First-principles data

ωB97M-V//ωB97X-D3(BJ) gives GeH3⁺ formation by elimination of neutral SiCl3 from gas-phase Si(GeH3)Cl3⁺ (remark: not checked against measurements) an energy of dissociation at 0 K of 1.47 eV. ωB97M-V//ωB97X-D3(BJ) predicts that the gas-phase reaction MoCl5(SH)⁻ → MoCl5⁻ + SH (remark: not checked against measurements; far from the other functionals) has an energy of dissociation at 0 K of 0.88 eV.